Computed values

trigonal GeSb$_{4}$S$_{7}$ (P$\bar{3}$m1, No. 164) by r2SCAN+D4 => formation energy per atom -0.23 eV per atom
tetragonal La$_{16}$RhSi$_{11}$ (P$\bar{4}$, No. 81), (001) face by r2SCAN meta-GGA (remark: perhaps lowered by a distortion) => surface energy 0.97 J/m^2
monoclinic Mg$_{4}$SiS$_{6}$ (Cc, No. 9) by HSE06 hybrid DFT => net magnetization 0.00 μ_B/atom
Zn15SnGe16As8P24 (P1), no spin by r2SCANh => cell volume per atom 20.7 Å3/atom
orthorhombic Ca$_{3}$PdN (Pnma, No. 62), neutral N vacancy by r2SCAN meta-GGA => change in total cell magnetization due to one vacancy 0.05 μ_B
eta-Hf$_{3}$N$_{2}$ (R$\bar{3}$m, No. 166) by r2SCAN meta-GGA => ρ 13.50 g cm⁻³, formation energy ΔE$_{cp}$ relative to the most competing phases -28 meV/atom, E$_{coh}$ 7.34 eV per atom, total DOS at the Fermi energy 0.25 per eV per atom
orthorhombic Mg$_{7}$Ta$_{16}$SbO$_{48}$ (Fmmm, No. 69), (010) face by r2SCAN meta-GGA => surface energy 1.15 J/m^2
cubic K$_{3}$SbTe$_{3}$ (P2$_{1}$3, No. 198), neutral Te vacancy by r2SCAN+rVV10 => change in total cell magnetization due to one vacancy 0.00 μ_B
rhombohedral Ag$_{24}$S$_{8}$BrF$_{7}$ (R3, No. 146) by r2SCAN meta-GGA => cell volume per atom 19.1 Å3/atom
orthorhombic K$_{2}$Zn$_{5}$As$_{4}$ (Cmcm, No. 63), (100) face by r2SCAN meta-GGA => surface energy 0.40 J/m^2
sillenite Bi$_{12}$GeO$_{20}$, Ni interstitial defect by the study of a defect (r2SCAN, against HSE06's band edges) => defect formation enthalpy at mid-gap E$_{F}$ under the growth conditions most favourable to the defect 1.31 eV, formation energy of interstitial Ni at mid-gap, referenced to elemental Ni 1.15 eV
Ni4Be3Al (P4/mmm) by r2SCAN+rVV10 => cell volume per atom 9.5 Å3/atom
hexagonal YNi$_{3}$Sn$_{2}$ (P$\bar{6}$2m, No. 189) by r2SCAN meta-GGA => shear elastic modulus 40 GPa, elastic modulus (E) 108 GPa
tetragonal Ti$_{6}$CN$_{2}$ (P4$_{2}$/mnm, No. 136), Mo at infinite dilution by r2SCAN meta-GGA => heat of solution of molybdenum on the titanium sublattice 0.91 eV, heat of solution of molybdenum on the titanium sublattice at the solubility limit 1.09 eV, volume change per Mo atom substituting for Ti -0.9 Å3
monoclinic Tl$_{2}$BeCl$_{4}$ (P2$_{1}$/m, No. 11) by r2SCAN+rVV10 => net magnetization 0.00 μ_B/atom
Sc2S (R-3m), (10-17) surface by r2SCAN+rVV10 => surface energy 1.28 J/m^2
triclinic AgTi$_{8}$O$_{12}$(SO$_{4}$)$_{7}$ (P1, No. 1) by r2SCAN meta-GGA => largest local moment 0.84 μ_B, saturation magnetic polarisation J$_{s}$ 0.00 T
cubic Ag$_{5}$Zn$_{8}$ (I$\bar{4}$3m, No. 217) by DFT (PBEsol) => bulk modulus B 110 GPa
monoclinic Sc$_{2}$V$_{3}$O$_{8}$ (C2/m, No. 12) by r2SCAN meta-GGA => cell volume per atom 11.4 Å3/atom
leiteite (ZnAs$_{2}$O$_{4}$), substitutional Ge impurity at the As site by r2SCAN+rVV10, against HSE06's band edges => distance of the deepest charge transition level from the closer band edge 2.04 eV, donor depth below E$_{c}$ 2.81 eV, dopant acceptor ionisation energy from the valence-band edge 2.04 eV
triclinic Ca$_{3}$NiTi$_{8}$F$_{40}$ (P1, No. 1) by DFT (PBEsol) (remark: the magnetic order is undecided) => largest local moment 1.66 μ_B, saturation magnetic polarisation J$_{s}$ 0.03 T, energy advantage of parallel spin alignment over the best alternative arrangement 0.0 meV per magnetic atom
cubic SiAs$_{4}$Se$_{8}$ (F$\bar{4}$3m, No. 216), neutral Se vacancy, Se-rich by r2SCAN+rVV10 => energy of formation 1.23 eV
hexagonal Zr$_{5}$Sb$_{4}$ (P6$_{3}$/mcm, No. 193) by r2SCAN meta-GGA => shear elastic modulus 51 GPa, elastic modulus (E) 133 GPa
rhombohedral TlSbTe$_{2}$ (R$\bar{3}$m, No. 166) by HSE06 hybrid DFT => calculated minimum direct band gap 0.33 eV, calculated band gap with SOC 0.00 eV